Computed values

Q: What does hybrid DFT (HSE06) give for the Ti$_\text{Hf}$–F$_\text{O}$ complex in orthorhombic hafnium(IV) oxide (Pca2$_{1}$, #29) (charge -1, spin 1, on the O site with 3 Hf at a mean 2.10 Å, about C1 symmetry, nucleus: Hf with 7 O at 2.06 to 2.22 Å, 3.37 Å from the atom with the most spin) (remark: hardly checked against measurements for such a metal; the electron may be partly the host's own; the isotropic part lacks core polarization)?
A: The hafnium-177 hyperfine interaction tensor eigenvalue closest to zero is 3.90 MHz, the principal component of A(¹⁷⁷Hf) with the second-largest magnitude is 4.31 MHz and the ¹⁷⁷Hf HFC principal value A$_{ii}$ (greatest in magnitude) is 4.36 MHz.